Computed values

## Ca<sub>2</sub>Bi<sub>2</sub>Te<sub>5</sub> (No. 164)
HSE06 results
calculated smallest direct band-gap energy E<sub>g</sub>,dir: 1.20 eV
calculated band gap with SOC: 0.00 eV

## LiMg<sub>15</sub> (No. 187)
r²SCAN results
A({0001})/A<sub>total</sub> from the Wulff construction: 21.2 %

## SrCa2O3 (Immm)
r²SCAN results
D<sub>calc</sub>: 4.00 g/cm³
energy above the lowest-energy combination of other phases: 30 meV/atom
E<sub>coh</sub>: 5.52 eV/atom

## Li<sub>5</sub>Ni<sub>5</sub>Sn<sub>2</sub>O<sub>12</sub> (No. 5)
HSE06 results
magnetization M: 0.00 μ_B/atom

## silver(I) tungstate (No. 2)
the study of doping limits (r2SCAN, against HSE06's band edges) results
n-type doping limit below the CBM: 1.20 eV
p-type Fermi-level pinning energy above the valence-band maximum: 0.99 eV
lesser of the p-type doping limit above E<sub>V</sub> and the n-type doping limit below E<sub>C</sub>: 0.99 eV

## KGdSe4 (P4/nbm)
r²SCAN results
magnetization M: 0.00 μ_B/atom

## HgCd2Te3 (Cc), (33-1) surface
r2SCAN+rVV10 results
γ<sub>surf</sub>: 0.33 J m-2

## Al<sub>72</sub>O<sub>71</sub>N<sub>24</sub>S (No. 8)
HSE06 results
calculated energy gap: 4.94 eV